Calculated properties

N adatom on freestanding monolayer 1T-SnSe$_{2}$ by HSE06 hybrid DFT (remark: depends on the cell's size; the same atoms are lower as another defect; a charge is only barely stable; such values missed their lab check) => acceptor ionization energy (0/-) 1.39 eV, (0/-) defect level below the bottom of the conduction band 0.14 eV, vacuum-referenced (0/-1) charge transition level -5.19 eV
BiSbTe3 [P2/m], In on Sb's site, an ordered alloy by HSE06 hybrid DFT (remark: an unsure finite-size correction; spin-orbit coupling matters here, and is left out; a charge may not be stable; a lower state may be missing; this method missed its lab check) => (0/2-) defect level above the top of the valence band 0.55 eV, (0/2-) defect level below the bottom of the conduction band 0.09 eV
alpha-Bi$_{2}$Se$_{3}$, Si substituting for Se, Wyckoff position 6c, coordinated by 3 Bi at an average distance of 2.85 Å by r2SCAN+rVV10 with HSE06 band edges (remark: spin-orbit coupling matters here, and is left out; a charge may not be stable; this method missed its lab check) => (0/2-) defect level above the top of the valence band 0.76 eV, (0/2-) defect level below the bottom of the conduction band 0.05 eV
rhombohedral BaTiO3 [R3m], Na on Ba's site by HSE06 hybrid DFT (remark: a charge may not be stable; the host's gap is unsure; not checked against measurements) => (3+/2+) defect level above the top of the valence band 0.72 eV, (3+/2+) defect level below the bottom of the conduction band 3.44 eV, (2+/+) defect level above the top of the valence band 0.81 eV, (2+/+) defect level below the bottom of the conduction band 3.35 eV